Calculated properties

We ran r2SCAN+rVV10 on the reaction [C4H11O3P]* + Ru(dmbd)(CO)3 → [C4H11O3P]Ru(dmbd)(CO)2* + CO (Ru(dmbd)(CO)3 = tricarbonyl(2,3-dimethylbutadiene)ruthenium) at a full inhibitor layer of butylphosphonic acid (bound by BuPO3H2 → PC4H10O3* + ½ H2; 5.7 per nm²), less one molecule per cell, on bare Ru(0001) surface (1.57 nm² periodic slab model) (remark: a spectator ligand has slipped on or left its metal; the reference layer relaxed to a lower form) and found that its length of the reacting Ru–O bond in the transition-state structure is 2.35 Å and its length of the reacting Ru–C bond in the transition-state structure is 2.91 Å. When the reaction Ru(tmm)(CO)3 → Ru(tmm)(CO)2* + CO (Ru(tmm)(CO)3 = tricarbonyl(trimethylenemethane)ruthenium) at a full inhibitor layer of (dimethylamino)trimethylsilane (bound by SiMe3(NMe2) + H* → SiC3H9* + C2H7N; 0.7 per nm²) on methylated amorphous SiO2 with 2.8 Si-CH3/nm² and 1.4 OH/nm² (model of SiOCH) (1.45 nm² periodic slab model) is calculated with r2SCAN+rVV10 (remark: one patch of a glass that a learned potential made; the slab may have a lower form), the length of the reacting Ru–O bond in the transition-state structure is 2.83 Å and the length of the reacting Ru–C bond in the transition-state structure is 2.91 Å. We ran r2SCAN+rVV10 on the reaction RuO4 → RuO3* + O* at a full inhibitor layer of 3-hexyne (bound by hexyne → C6H9* + ½ H2; 2.7 per nm²), less one molecule per cell, on bare Cu(111) surface (1.48 nm² periodic slab model) and found that its length of the reacting Ru–O bond in the transition-state structure is 2.55 Å, its length of the reacting Ru–Cu bond in the transition-state structure is 2.59 Å and its length of the reacting O–Cu bond in the transition-state structure is 1.88 Å.